First-principles data

compound; symmetry; functional; formation energy per atom [eV atom⁻¹]
Sc₈N₇; #225; r2SCAN; -2.04
FeAl₇Si₈O₂₈; #1; r2SCAN; -3.05
Ir₂Pd; #164; r2SCAN; 0.07
Nd₂BiO; #129; r2SCAN; -2.13